| Compound | Symmetry | System | Method | Remark | Result | experiment |
|---|---|---|---|---|---|---|
| Li6CoMnN4 | I222 | -0.75% biaxial strain in the (001) plane | PET-OMat-S (machine-learned potential) | - | volume per atom 8.9 A^3/atom | - |
| Fe2PdNiB2 | Cm | - | PET-OMat-S (machine-learned potential) | without LO-TO splitting | maximum zone-center phonon frequency (no LO-TO splitting) 519 cm-1 | - |
| ordered AlP0.5As0.5 | P-4m2 | +2.4% biaxial strain in the (001) plane | LDA | - | computed direct band gap 1.186 eV | - |
| ordered Sn0.125Si0.875C | Pm | - | GFN1-xTB (tight binding) | - | mh* (harmonic average over directions) 1.175 m₀ | - |
| A-type Y2O3 | P-3m1 | +1% biaxial strain in the (10-10) plane | HSE06@PBE | - | computed direct band gap 6.282 eV | unstrained Y2O3 (Ia-3): band gap = 5.7 eV |
| Al3As2Sb | P3m1 | -1.5% biaxial strain in the (11-20) plane | PBE+D3 | - | strain energy per atom 4.764 meV per atom; average in-plane normal stress (+ tensile, − compressive) -2.022 GPa | - |
| Sn2SiGe3 | P3m1 | - | PBE | - | volume per atom 27.2 A^3/atom | - |
| YScSi2O7 | C2 | +3% biaxial strain in the (010) plane | PBEsol | - | volume per atom 12.4 A^3/atom | - |